formula & space group & system & theory & cell length a [angstrom] & c [angstrom] & D_calc [g/cm³] & mean nearest-neighbour distance [angstrom] & shortest N–X distance (X in the first shell) [angstrom] & longest N bond length in the first coordination shell [angstrom] \\
\hline
Mo1 N2 W1 & #164 & +0.5% isotropic strain within the (0001) plane & PBEsol & 2.846 & 5.678 & 12.84 & 2.169 & 2.167 & 2.176 \\